When Sb at the Sn position in SnIrNp in P-62m (1-in-9 replacement) is calculated with GGA-PBEsol, the energy of substitution is 0.00 eV.

When a substitutional Au dopant in Pt in I4/mmm (1-in-32 replacement) is calculated with r²SCAN, the energy of substitution is 0.40 eV.

When Ga substituting for Sn (site 3 of 3) in Pb5Sn3S4Se4 in Pmm2 (1 in 6) is calculated with r²SCAN, the energy of substitution is 0.45 eV.

We ran GGA-PBEsol on H at the F position (4-fold site) in AgScNa2F6 in R3 (1-in-24 replacement) and found that its energy of substitution is 3.90 eV.

We ran SCAN+rVV10 on Pb at the Al position (site 1 of 4) in Al4Ga4N7P in Pm (1-in-8 replacement) (remark: doubtful: it includes the strain energy of another functional's geometry) and found that its energy of substitution is 5.74 eV.

We ran HSE06 on Sb substituting for Bi in MoBiF6 in R-3 (1 in 4) (remark: doubtful: it relaxed to a cell whose proportions differ from the given one's by over 8%) and found that its energy of substitution is 0.80 eV.

When N at the O position (site 2 of 2) in a sheet of MoO2Cl2 (1-in-8 replacement) is calculated with HSE06, the energy of substitution is 4.72 eV.

We ran GGA-PBEsol on Sn at the As position (next to 1 Al, 1 Ga and 2 In) in AlGaInAs3 in C2 (1-in-18 replacement) and found that its energy of substitution is 1.55 eV.

We ran r²SCAN on Cl at the Se position in CdY2Se4 in I4_1/amd (1-in-16 replacement) (remark: doubtful: it includes the strain energy of another functional's geometry) and found that its energy of substitution is -0.04 eV.

When Bi at the Te position (site 1 of 2) in Cd7S2Se3Te2 in Cm (1-in-6 replacement) is calculated with BLYP (remark: doubtful: it includes the strain energy of another functional's geometry), the energy of substitution is 1.69 eV.

We ran optPBE-vdW on Bi at the Sn position in Sn3PtIr2La3 in P31m (1-in-9 replacement) (remark: doubtful: it includes the strain energy of another functional's geometry) and found that its energy of substitution is 0.39 eV.

When Sn substituting for Pt (next to 6 Te) in Pt2Te3 in R-3m (1 in 16) is calculated with r²SCAN, the energy of substitution is 1.16 eV.